Simulation summary

Q: What does r2SCAN+rVV10 give for CsNa2PuI6 [R3, No. 146]?
A: The energy above hull is 45 meV/atom, the cohesive energy is 3.03 eV/atom, the density is 4.57 g/cm³ and the formation energy with spin-orbit coupling is -1.460 eV/atom.

Task: estimate the r2SCAN shifted to the HSE06 gap result for CrPaO5 [C2, No. 5].
Answer: computed onset above band gap 0.25 eV, onset of direct absorption at 10 per μm 2.79 eV, direct absorption at 589 nm 0.00 per μm and efficiency of an ideal solar cell 0.5 μm thick by direct absorption 15.9 %

Task: estimate the DFT-r2SCAN result for NbVIr6 [P-6m2, No. 187].
Answer: shear modulus 199 GPa, Young's modulus 499 GPa, Poisson ratio 0.26, density 18.8 g/cm³, hydrostatic bulk modulus 342 GPa and universal anisotropy index 0.11

Q: What does DFT-r2SCAN give for ScZrZnGa [F-43m]?
A: The unscreened plasma energy of free electrons is 2.51 eV, the lowest plasmon is 14.64 eV, the plasmonic quality −ε1/ε2 at 633 nm is 0.09, the sunlight absorbed by an opaque piece is 43 %, the daylight through a 10 nm film is 25 % and the mean interband ε2 from 800 to 2500 nm is 36.

Q: What does DFT-r2SCAN give for Nb5WMn4 [P4/mmm]?
A: The resistivity times mean free path along worst axis is 16.6 ×10⁻¹⁶ Ω m².

Q: What does r2SCAN+rVV10 give for Mn2Zr3Se8 [C2/m]?
A: The electron density of states mass is 0.64 m_e, the effective density of conduction states at 300 K is 1.3e+19 per cm³, the distance to the next conduction band of its spin is 0.06 eV, the hole mass is 0.75 m_e, the hole density of states mass is 0.80 m_e and the effective density of valence states at 300 K is 1.8e+19 per cm³.

Task: estimate the r2SCAN+rVV10 result for Tl2CrS3 [C2/c, No. 15].
Answer: energy above hull 111 meV/atom, cohesive energy 3.52 eV/atom, density 6.26 g/cm³ and formation energy with spin-orbit coupling -0.520 eV/atom

Q: What does r2SCAN+rVV10 give for C14H13NO3S [P-1, No. 2]?
A: The elastic constant (C45) is 0.0 GPa, the elastic constant (C46) is -1.0 GPa and the elastic constant (C56) is -0.4 GPa.